Computed values

We ran HSE06 (relaxed in HSE06) on oxygen interstitial (O_i) in low-density amorphous InGaZnO$_{4}$, density 5.53 g/cc (site hosting a peroxo group at defect charge 0, one O bound to two In (2.29, 2.29 Å) and the other to three In (2.12, 2.22, 2.31 Å)) (remark: a learned potential made the glass; not checked against measurements, and a related check on crystals missed; one site in one model; a lower form exists) and found that its (-1/-2) defect level below the bottom of the conduction band is 1.42 eV, its (0/-2) defect level above the top of the valence band is 1.18 eV and its (-1/-2) defect level above the top of the valence band is 1.00 eV.